[HISS] orthorhombic Al₂Ba₃GeSi [Imm2], (100) slab, 10.7 Å thick film: work function Φ = 3.07 eV
[r²SCAN] Al₈FeRh₂, (001) slab, about 11 Å thick, orientation given in the ordered crystal's axes, with indium in place of the outermost aluminum (remark: doubtful): net spin moment = 0.09 μB per atom
[rev-vdW-DF2] tetragonal AlCaMgPt₂ [I4̄m2], (100) slab, 8.2 Å thick film: work function Φ = 3.89 eV
[sX-LDA] KSnH [Ama2], (100) surface, 9.3 Å film (remark: doubtful: it includes the strain energy of another functional's geometry): specific surface energy = 0.48 J/m²
[EAM (force field)] rhombohedral Al₃Cu₃Ni [R3m] (remark: doubtful: it relaxed to a cell whose proportions differ from the given one's by over 8%; without LO-TO splitting): highest phonon wavenumber at q = 0 (without LO–TO splitting) = 281 1/cm
[LDA] LaZr8 [I4/mmm] (remark: doubtful: it includes the strain energy of another functional's geometry): formation energy from the elements = 0.11 eV atom⁻¹
[SevenNet-0 (machine-learned potential)] Ag4TiSiTe6 [Cm]: mean atomic volume = 31.9 Å³ per atom
[r²SCAN] trigonal BaFeO₆Te [P312], (112̄0) slab, 7.6 Å thick film (remark: doubtful): largest on-site spin moment = 3.976 Bohr magnetons
[EAM (force field)] tetragonal Mo₂Ta₅ [I4/mmm]: mean atomic volume = 17.3 Å³ per atom
[PBEsol] Sc4AsTe3 [Cmmm], Ni substituting for As, 1 in 4: D(E) averaged from about 0.4 eV below to about 0.4 eV above E_F = 0.532 states/eV per atom
[optB86b-vdW] tetragonal AlGa₂LaMg [I4̄m2], neutral Mg antisite on the Ga site, cell size N_atoms = 25: D(E) averaged from about 0.4 eV below to about 0.4 eV above E_F = 0.413 states/eV per atom
[rev-vdW-DF2] monoclinic Hf₃S₂Se₂Te₂ [C2], 2D form, number of layers: 1: m_e* = 0.33 mₑ